Se$_5$S (No. 5), temperature: 600, bands: hse06, carriers: holes, doping: 19; perturbation theory (r2SCAN); electronic permittivity, as AMSET was given it 7.3
LuAgMgTe$_3$ (No. 186), temperature: 600, bands: hse06, carriers: electrons, doping: 19; perturbation theory (r2SCAN); electronic permittivity, as AMSET was given it 7.2
ordered ZnSb$_{1.5}$As$_{0.5}$ (No. 76), temperature: 900, bands: hse06, carriers: electrons, doping: 19; perturbation theory (r2SCAN); electronic permittivity, as AMSET was given it 13.0
ordered Hg$_{0.5}$Zn$_{0.5}$Te (No. 122), temperature: 900, bands: hse06, carriers: holes, doping: 19; perturbation theory (r2SCAN); electronic permittivity, as AMSET was given it 10.5
NaHg2InTe4 (I-4), temperature: 600, bands: hse06, carriers: holes, doping: 19; perturbation theory (r2SCAN); electronic permittivity, as AMSET was given it 9.2
Na$_2$AuP (No. 63), temperature: 600, bands: hse06, carriers: electrons, doping: 19; perturbation theory (r2SCAN); electronic permittivity, as AMSET was given it 11.3
SnGe$_2$Te$_3$ (No. 156), temperature: 900, bands: hse06, carriers: electrons, doping: 19; perturbation theory (r2SCAN); electronic permittivity, as AMSET was given it 39.0
alpha-PbO2-type GeO$_2$ (No. 60), temperature: 300, bands: hse06, carriers: electrons, doping: 19; perturbation theory (r2SCAN); electronic permittivity, as AMSET was given it 4.1
ZnGaAlGeN$_4$ (No. 82), temperature: 600, bands: hse06, carriers: holes, doping: 21; perturbation theory (r2SCAN); electronic permittivity, as AMSET was given it 5.2
Zr10Co5Ir4CuSn2Bi8 (P-4), temperature: 900, bands: hse06, carriers: electrons, doping: 19; perturbation theory (r2SCAN); electronic permittivity, as AMSET was given it 19.0
YScTe$_3$Se (No. 2), temperature: 600, bands: hse06, carriers: electrons, doping: 19; perturbation theory (r2SCAN); electronic permittivity, as AMSET was given it 13.0
SnGeTe2 (R3m), temperature: 600, bands: hse06, carriers: holes, doping: 19; perturbation theory (r2SCAN); electronic permittivity, as AMSET was given it 32.2